Calculated properties

When NbCo$_{2}$Zn (Fm$\bar{3}$m) (+1.2% (001) biaxial strain) is calculated with LDA (remark: doubtful), the mean atomic volume is 12.1 Å³/atom. When SrPd$_{2}$Sn$_{2}$ (C2/m) is calculated with GGA-PBEsol, the lowest q = 0 optical phonon frequency ν$_{opt}$ (minus sign if imaginary) is 62.87 cm⁻¹.